DFT results

When Mg6Zr3Sc5 (Amm2) is calculated with r²SCAN, the mean atomic volume is 23.3 Å³ per atom.